Computed values

Formula  Space group  System  Method  Result
Bi1 Ga1 In1 Sb1  R3m, rhombohedral  -  LDA  density of states within about 0.2 eV of the Fermi level 0.087 states/eV per atom
GaAlO3  R32  -  MACE-MPA-0 (machine-learned potential)  elastic constant C44 105.0 GPa; Poisson's ratio (Hill average) 0.277; longitudinal speed of sound in a polycrystal 8.581 km/s; transverse speed of sound in a polycrystal 4.763 km/s; elastic Debye temperature 750.1 K
C54 TiSi2  Fddd, orthorhombic  As_{Si} center, 1-in-24 doping, with +1% equibiaxial strain parallel to (001)  PBE  density of states within about 0.4 eV of the Fermi level 0.350 states/eV per atom
Ga1 In2 O6 Sc1  R3, rhombohedral  -  PBEsol  hole mass (harmonic mean over directions) 1.978 m_e; energy of mixing from ScInO3 and GaInO3 in the R-3 structure 14.44 meV/atom